Simulation summary

At the DD-r2SCAN level, a Ga self-interstitial in zinc-blende GaAs (F-43m) (in its lowest form at each charge) shows a relaxation volume for q = +1, E_F at the VBM of 20.6 Å^3, a charge-state +1 relaxation volume, Fermi level pinned to the conduction band edge of 38.9 Å^3, a formation energy shift per percent of tensile biaxial (001) strain, q = +1, at E_F = E_V of -110 meV/% and a strain derivative of the defect formation energy under uniaxial tension along [110], charge state +1, Fermi level at the VBM of -54 meV/%. At the r2SCAN level, a complex of C-site B and Si-site Be in 4H-SiC (in its lowest form at each charge) (remark: not checked against measurements) shows a relaxation volume for q = -1, E_F at the VBM of 4.1 Å^3, a charge-state -1 relaxation volume, Fermi level pinned to the conduction band edge of 3.8 Å^3, a formation energy shift per percent of tensile biaxial (001) strain, q = -1, at E_F = E_V of -43 meV/%, a rate of change of the formation energy with uniaxial-stress tensile strain along [100], q = -1, Fermi energy at the valence band edge, lowest value over orientations of -65 meV/% and a strain coefficient of the formation energy (tension positive) for uniaxial loading along [100] with free lateral relaxation, most positive over orientations, charge -1, Fermi level at E_V of 6 meV/%. At the r2SCAN level, a complex of In-site Cd and a P-on-In antisite defect in cubic InP (F-43m) (in its lowest form at each charge) shows a defect relaxation volume for q = 0 of -11.8 Å^3, a lowest (most negative or least positive) strain derivative of the formation energy among defect orientations, (001) biaxial tension, q = 0 of 38 meV/%, a (dE_f/dε_∥)_max over orientations, (001) biaxial strain, tension positive, q = 0 of 52 meV/%, a dE_f/dε for uniaxial stress ∥ [110] (ε > 0 in tension, q = 0, min. over orientations) of -6 meV/% and a strain derivative of the defect formation energy for uniaxial stress along [110] (tensile strain positive), charge state 0, maximum over defect orientations of 52 meV/%. According to HSE06, a complex of O-site F and Mg-site Li in rock-salt MgO (in its lowest form at each charge) (remark: not checked against measurements) has a defect relaxation volume for q = 0 of 0.2 Å^3, a lowest (most negative or least positive) strain derivative of the formation energy among defect orientations, (001) biaxial tension, q = 0 of -12 meV/%, a (dE_f/dε_∥)_max over orientations, (001) biaxial strain, tension positive, q = 0 of 1 meV/%, a dE_f/dε for uniaxial stress ∥ [110] (ε > 0 in tension, q = 0, min. over orientations) of -6 meV/% and a strain derivative of the defect formation energy for uniaxial stress along [110] (tensile strain positive), charge state 0, maximum over defect orientations of 1 meV/%. According to HSE06, a complex of Hf-site Mg and Hf-site W in m-HfO2 (in its lowest form at each charge) (remark: not checked against measurements) has a relaxation volume for q = -1, E_F at the VBM of -4.3 Å^3 and a charge-state -1 relaxation volume, Fermi level pinned to the conduction band edge of -4.3 Å^3. According to r2SCAN, a complex of Si-site As and O-site C in α-quartz SiO2 (in its lowest form at each charge) (remark: not checked against measurements) has a relaxation volume for q = -1, E_F at the VBM of 34.3 Å^3, a charge-state -1 relaxation volume, Fermi level pinned to the conduction band edge of 19.4 Å^3, a formation energy shift per percent of tensile biaxial (001) strain, q = -1, at E_F = E_V of -214 meV/%, a rate of change of the formation energy with uniaxial-stress tensile strain along [100], q = -1, Fermi energy at the valence band edge, lowest value over orientations of -133 meV/% and a strain coefficient of the formation energy (tension positive) for uniaxial loading along [100] with free lateral relaxation, most positive over orientations, charge -1, Fermi level at E_V of -22 meV/%. According to HSE06, a complex of substitutional Bi and substitutional C in diamond cubic Si (Fd-3m) (in its lowest form at each charge) has a relaxation volume for q = +1, E_F at the VBM of -7.9 Å^3, a charge-state +1 relaxation volume, Fermi level pinned to the conduction band edge of -10.7 Å^3, a formation energy shift per percent of tensile biaxial (001) strain, q = +1, at E_F = E_V of 61 meV/%, a rate of change of the formation energy with uniaxial-stress tensile strain along [110], q = +1, Fermi energy at the valence band edge, lowest value over orientations of 19 meV/% and a strain coefficient of the formation energy (tension positive) for uniaxial loading along [110] with free lateral relaxation, most positive over orientations, charge +1, Fermi level at E_V of 38 meV/%. According to DD-r2SCAN, a complex of O-site N and a Ga self-interstitial in β-Ga2O3 (in its lowest form at each charge) (remark: not checked against measurements) has a defect relaxation volume for q = 0 of 21.1 Å^3, a rate of change of formation energy with (001) in-plane biaxial tensile strain at charge 0 of -290 meV/% and a dE_f/dε (uniaxial stress ∥ [100], tensile ε > 0, q = 0) of -67 meV/%.